First-principles data

Formula & Symmetry & Method & Remark & K/μ & P-wave velocity V$_{P}$ [km/s] & Shear wave velocity [km/s] & Average sound velocity [km/s] & θ$_{Debye}$ [K] & κ$_{L}$,min [W/(m·K)] \\
\hline
Rh$_{4}$CaAs$_{2}$ & P4$_{2}$/mnm & r2SCAN & metallic, and in good metals electrons carry most of the heat & 2.81 & 5.36 & 2.63 & 2.95 & 347 & 0.92 \\
GaIn$_{4}$IrLa & P4/mmm & r2SCAN & metallic, and in good metals electrons carry most of the heat & 1.75 & 3.96 & 2.25 & 2.50 & 261 & 0.57 \\
Ga$_{10}$Pb$_{3}$GeO$_{20}$ & C2/m & r2SCAN & - & 2.23 & 5.26 & 2.79 & 3.11 & 394 & 1.1 \\
L12 Co$_{3}$Ta & Pm$\bar{3}$m & r2SCAN & metallic, and in good metals electrons carry most of the heat & 2.78 & 5.45 & 2.69 & 3.02 & 394 & 1.2 \\
C$_{16}$H$_{12}$N$_{2}$NiO$_{5}$ & P$\bar{1}$ & r²SCAN+rVV10 & - & 2.23 & 3.61 & 1.91 & 2.14 & 295 & 0.89 \\
Sr2MgPt4Al3 & P-4m2 & r2SCAN & metallic, and in good metals electrons carry most of the heat & 4.11 & 3.83 & 1.64 & 1.85 & 203 & 0.53 \\
RhTi3Te6 & R-3 & r2SCAN & metallic, and in good metals electrons carry most of the heat & 1.49 & 4.00 & 2.38 & 2.64 & 270 & 0.58 \\
Sr3Ga8Ti3O20 & P-1 & r²SCAN+U & - & 2.16 & 5.68 & 3.04 & 3.40 & 428 & 1.2 \\